Formula; Theory; Remark; p-SBH [eV]
interface between LaSi and amorphous ZrO₂; r2SCAN with HSE06 band edges; "a learned potential made the glass; doubtful"; 4.37